First-principles data

Calculations on the reaction Si-C + HF → Si-F + H-C of one molecule with one Si-C bond in hydrogenated amorphous silicon-carbon alloy (a-SiC:H) with 42 at.% H (model composition Si₄₀C₄₄H₆₀) (for cleavage of one typical Si–C bond of length 1.89 Å, Si center bound to 4 C, departing C bound to 2 H and 2 Si, angles at C of 105°, 107° and 115° to the bond) with r²SCAN+rVV10 (remark: the glass is a bond-switching model; the highest of 2 saddles; a higher saddle may lie on the way) yield a zero-point correction to the transition-state energy (relative to the free gas and the empty glass) of 0.05 eV.
With r²SCAN+rVV10, we obtain for the reaction O-H* + Ru(EtCp)2 → O-Ru(EtCp)* + EtCpH (Ru(EtCp)2 = bis(ethylcyclopentadienyl)ruthenium) on 4H-SiC(0001), with one OH on each top Si atom (0.98 nm² cell) (remark: crowded by its periodic images; on the hexagonally stacked one of this polytype's two terraces; the saddle covers only part of the step) a zero-point correction to the transition-state energy (relative to the separated reactants) of 0.04 eV.
Calculations on the reaction B-N + NH3 → B-NH2 + H-N of one molecule with one B-N bond in amorphous sp²-bonded BN (at one 1.51 Å bond picked for a low transition state and for a low product, with the attacked B bonded to 3 N, and the leaving N to 3 B at angles of 105° and 135° to the bond) with r²SCAN+rVV10 (remark: the glass is a bond-switching model; the highest of 2 saddles) yield a zero-point correction to the transition-state energy (relative to the free gas and the empty glass) of 0.05 eV.
Calculations on the reaction Ti-O + H2 → Ti-H + H-O of one molecule with one Ti-O bond in TiO₂ glass (one bond selected for low ETS, r = 1.87 Å, CN(attacked Ti) = 5 O, CN(leaving O) = 3 Ti, θ(Ti–O–Ti) = 101° and 124° relative to the bond) with r²SCAN+rVV10 (remark: a learned potential made the glass; other bonds change too; reducing the cations instead may be far more favourable; the attacked bond doesn't fully break) yield a zero-point correction to the transition-state energy (relative to the free gas and the empty glass) of 0.11 eV and a zero-point correction to the reaction energy (from the free gas and the empty glass) of 0.23 eV.
Calculations on the reaction Si-Si + NH3 → Si-NH2 + H-Si of one molecule with one Si-Si bond in a-SiO_x with x = 1.5 (simulation cell: Si₄₄O₆₆) (at a 2.33 Å bond chosen as representative, where the Si under attack is bound to 3 O and 1 Si and the departing Si to 1 O and 3 Si, the latter's back bonds at 104°, 108° and 114° to the bond) with r²SCAN+rVV10 (remark: the glass is a bond-switching model; other bonds change too; the highest of 2 saddles) yield a zero-point correction to the transition-state energy (relative to the free gas and the empty glass) of -0.04 eV.
Calculations on the reaction Si-O + HBr → Si-Br + H-O of one molecule with one Si-O bond in p-OSG (SiCOH) with 2 CH3 per 3 Si (cell composition Si₂₇C₁₈O₄₅H₅₄) (one typical bond, r = 1.62 Å, θ(Si–O–Si) = 141°, nearest neighbors of attacked Si: 3 O and 1 C, of leaving O: 2 Si) with r²SCAN+rVV10 (remark: the glass is a bond-switching model; rough, as the saddle's unstable mode wasn't resolved) yield a zero-point correction to the transition-state energy (relative to the free gas and the empty glass) of 0.12 eV.
With r²SCAN+rVV10, we obtain for the reaction Si-N + CH3OH → Si-OCH3 + H-N of one molecule with one Si-N bond in a-SiCN:H (39 at.% H, Si₃₆N₂₂C₂₈H₅₄) (at one 1.77 Å bond chosen for its low-energy transition state, attacked Si coordinated by 2 N and 2 C, leaving N by 1 H and 2 Si at 116° and 118° to that bond) (remark: the glass is a bond-switching model; the attacked bond doesn't fully break) a zero-point correction to the transition-state energy (relative to the free gas and the empty glass) of -0.03 eV and a zero-point correction to the reaction energy (from the free gas and the empty glass) of 0.10 eV.
Calculations on the reaction C5H4N* + H2O → pyridine + OH* at a full inhibitor layer of pyridine (bound by pyridine → C5H4N* + ½ H2; 4.7 per nm²) on bare Cu(111) (1.48 nm² cell) with r²SCAN+rVV10 yield a zero-point correction to the transition-state energy (relative to the separated reactants) of -0.02 eV.
Calculations on the reaction Ca-O + H2O → Ca-OH + H-O of one molecule with one Ca-O bond in amorphous CaMgSi2O6 (at one 2.36 Å bond picked as typical, with the attacked Ca bonded to 6 O, and the leaving O to 1 Si, 1 Mg and 1 Ca at angles of 104° and 129° to the bond) with r²SCAN+rVV10 (remark: a learned potential made the glass; other bonds change too; the attacked bond doesn't fully break) yield a zero-point correction to the transition-state energy (relative to the free gas and the empty glass) of 0.09 eV and a zero-point correction to the reaction energy (from the free gas and the empty glass) of 0.11 eV.
Calculations on the reaction B-O + HF → B-F + H-O of one molecule with one B-O bond in borophosphosilicate glass with three B and two P to 14 Si (modelled as Si28B6P4O75) (at one 1.36 Å bond picked as typical, with the attacked B bonded to 3 O, and the leaving O to 1 B and 1 Si at an angle of 127° to the bond) with r²SCAN+rVV10 (remark: the glass is a bond-switching model; the attacked bond doesn't fully break) yield a zero-point correction to the transition-state energy (relative to the free gas and the empty glass) of -0.02 eV and a zero-point correction to the reaction energy (from the free gas and the empty glass) of 0.10 eV.
Calculations on the reaction Si-O + HBr → Si-Br + H-O of one molecule with one Si-O bond in phosphosilicate glass with one P to eight Si (modelled as Si32P4O74) (at one 1.63 Å bond picked for a low transition state, with the attacked Si bonded to 4 O, and the leaving O to 2 Si at an angle of 127° to the bond) with r²SCAN+rVV10 (remark: the glass is a bond-switching model; rough, as the saddle's unstable mode wasn't resolved) yield a zero-point correction to the transition-state energy (relative to the free gas and the empty glass) of 0.07 eV.
With r²SCAN+rVV10, we obtain for the reaction Si-O + HCl → Si-Cl + H-O of one molecule with one Si-O bond in organosilicate glass (SiCOH) with one methyl group to each Si (modelled as Si22C22O33H66) (at one 1.63 Å bond picked as typical, with the attacked Si bonded to 3 O and 1 C, and the leaving O to 2 Si at an angle of 145° to the bond) (remark: the glass is a bond-switching model; rough, as the saddle's unstable mode wasn't resolved) a zero-point correction to the transition-state energy (relative to the free gas and the empty glass) of 0.11 eV.